DFT (LDA) gives the (001) surface of CdAl5 (space group P2/m) (14.4 Å film) a computed E_gap of 0.00 eV. revPBE+D3(BJ) gives the neutral point defect Se_Sb in a sheet of Sb₂Se₃ (supercell size: 35 atoms) (remark: doubtful) a total magnetization of the cell of 0.500 μB and a largest atomic spin magnetic moment of 0.139 μB. rev-vdW-DF2 predicts that a (010) film of CoCuSi2 (about 11 Å thick (on the ordered crystal's own axes)) has a work function Φ of 4.22 eV. DFT-PBE predicts that PdSi(001) (space group P4/nmm) (d_slab = 10.1 Å) has a work function Φ of 3.93 eV. DFT-PBEsol gives Al₃GaTe₃Se (space group Immm) an average DOS within approximately ±0.4 eV of the Fermi level of 0.368 states/eV per atom. HSE03 gives the (111) surface of Cs2SnI6 (space group Fm-3m) (6.7 Å film) a computed lowest direct bandgap of 1.208 eV. PBEsol+D3(BJ) predicts that a neutral S vacancy in Cd2STe (space group P3m1) (under -0.75% of biaxial strain in the (0001) plane (on the ordered crystal's own axes), 36-atom cell, from the pure elements) (remark: doubtful: it includes the strain energy of another functional's geometry) has an E_f of 3.09 eV. DFT-r2SCAN predicts that FeSi-type PtGa(001) (d_slab = 5.0 Å) has an average DOS within approximately ±0.2 eV of the Fermi level of 0.427 states/eV per atom.